Al₄NP₂Sb [Pm], ordering with Pm symmetry, 46% of pairs unlike
functional: DFT (PBEsol)
volume: 19.0 Å³ per atom